First-principles data

Formula & System & Theory & Remark & Nuclear quadrupole coupling constant C_Q of ¹⁷O [MHz] \\
\hline
amorphous In-Ga-Zn oxide (In:Ga:Zn = 1:4:1) & O atom (bonded to 1 In and 2 Ga; 2.82 Å from the defect) at an O vacancy holding one H (charge -1; as H on metal; the missing O was bonded to 3 Ga; nearest metals Ga at 1.5 Å, Ga at 2.1 Å, Ga at 2.4 Å, Ga at 3.7 Å and Ga at 3.8 Å) & HSE06 on r2SCAN geometries & such values missed their lab check; a learned potential made the glass; metals trap two of the electrons, and in HSE06 such forms are almost never as stable as charge +1 & 5.44 \\
amorphous InGaZnO$_{4}$ cooled from the melt at 3 K/ps & O atom (bonded to 1 In, 1 Ga and 1 Zn at 1.83 to 2.14 Å), non-defective cell, melt-quench realization 6 & r2SCAN with semicore states & such values missed their lab check; a learned potential made the glass & 4.10 \\